formula & system & functional & remark & result \\
\hline
bare Si(100), with buckled dimers (p(2×2)) & surface Si atom (bonded to 3 Si, and to N of the adsorbate; 0.3 Å below the adsorbate-free surface's top heavy atom) beside intact adsorbed NMe3, coverage 0.85 per nm² & r²SCAN+rVV10 & - & shortest Si-Si bond distance 2.38 angstrom; longest Si–Si bond 2.42 angstrom; length of the Si-N bond to the adsorbed species 1.98 angstrom \\
bare C54-TiSi2(001) & surface Si atom (bonded to 2 Si and 2 Ti, and to O of the adsorbate; 0.1 Å below the adsorbate-free surface's top heavy atom) beside reacted O2 (split into 2 × O (on Si and Ti)), coverage 0.64 per nm² & r²SCAN+rVV10 & the thin slab distorts; the surface is metastable, as it has a lower form; other products may be lower & shortest Si-Si bond distance 2.40 angstrom; longest Si–Si bond 2.45 angstrom; smallest bond length d(Si–Ti) 2.58 angstrom; largest bonded Si–Ti distance 2.62 angstrom; length of the Si-O bond to the adsorbed species 1.74 angstrom \\